Simulation summary

- NO on the bare TiN(100) surface, molecular adsorption, coverage 0.86 nm⁻²: r2SCAN+rVV10 shortest bond from adsorbate O to surface Ti 1.95 Å, shortest bond from adsorbate N to surface Ti 1.82 Å, largest change in N-O bond length on adsorption 0.173 Å
- CH3COOH adsorbed on bare Ti(0001), molecular adsorption, coverage 0.84 nm⁻²: vdW-DF2 (remark: at best metastable, as a reacted form is lower in r2SCAN+rVV10) shortest bond from adsorbate O to surface Ti 2.08 Å
- phenol adsorbed on bare C54-TiSi2(001), molecular adsorption, coverage 0.64 nm⁻²: rev-vdW-DF2 (remark: the thin slab distorts; the surface is metastable, as it has a lower form) shortest bond from adsorbate O to surface Ti 2.21 Å